Calculations on AlAuO2 [P4/mmm, no. 123] with MACE-MPA-0 (machine-learned potential) (remark: doubtful: it includes the strain energy of another functional's geometry) yield an enthalpy of formation of -1.2 eV atom⁻¹.

Calculations on Mo4Hf8CN3 [P-3m1, no. 164] with DFT-r2SCAN yield an enthalpy of formation of -0.7 eV atom⁻¹.

Calculations on fluorite-type CoSi2 [Fm-3m] with rSCAN yield a DOS within ~0.2 eV of EF of 0.323 states/eV per atom and an average electron speed at the Fermi level of 7.947 10⁵ m/s.

With DFT (LDA), we obtain for Si2CGe [Cm, no. 8] (-1.2% uniaxial strain along [100]) a calculated Eg of 0.0 eV.

Calculations on AlInO3 [R3m, no. 160] (-3% biaxial strain in the (11-20) plane) with DFT-PBEsol yield a static dielectric constant of 10.

Calculations on ordered CdSe0.8Te0.2 [Imm2, no. 44] with Stillinger-Weber (force field) yield a lowest optical phonon frequency at Γ (imaginary shown as negative) of 55.56 cm-1.

Experimentally, Al (Fm-3m) has a longitudinal speed of sound of 6.36 km/s (polycrystal, commercial purity foil, ultrasonic velocity), a transverse speed of sound of 3.04 km/s (approximate) and a Debye temperature of 428 K (referred to 0 K). Calculations on fcc Al with DFT-PBEsol yield a longitudinal wave speed cL in a polycrystal of 6.762 km/s, a polycrystalline transverse sound velocity of 3.445 km/s and an elastic Debye temperature θD of 454.2 K.

Calculations on ordered In0.5Sc0.5N [Cm, no. 8] with DFT-PBE yield a calculated lowest direct bandgap of 1.818 eV.

Calculations on ordered Ge0.1Si0.9 [I-4, no. 82] with DFT-PBE yield a B0 of 86 GPa.

With DFT-r2SCAN, we obtain for HfLi4CO6 [C2, no. 5] an atomic volume of 11 A^3/atom.

Calculations on 4H-ZnS (+1.2% biaxial strain in the (0001) plane) with DFT-PBE yield a strain-induced change in total energy of 2.310 meV/atom and a mean in-plane stress σ∥ (positive = tensile) of 1.670 GPa.

With MACE-MPA-0 (machine-learned potential), we obtain for T2-V5B2Si (+2% uniaxial strain along [001], other dimensions held) a strain-induced change in total energy of 5.342 meV/atom and a uniaxial stress (tension positive) of 7.320 GPa.

Calculations on LiSr3NbO6 [R-3c] with SevenNet-l3i5 (machine-learned potential) yield an atomic volume of 15 A^3/atom.

With SevenNet-0 (machine-learned potential), we obtain for ordered Sc0.5In0.25Al0.25N [P4/mmm, no. 123] an enthalpy of formation of -1.1 eV atom⁻¹.

Calculations on WZn6TeN8 [Pm, no. 6] (-1.2% uniaxial strain along [001]) with SevenNet-l3i5 (machine-learned potential) yield an atomic volume of 13 A^3/atom.

With PBE+D3, we obtain for trigonal Te (+0.8% biaxial strain in the (0001) plane) a lowest optical phonon frequency at Γ (imaginary shown as negative) of 79.49 cm-1.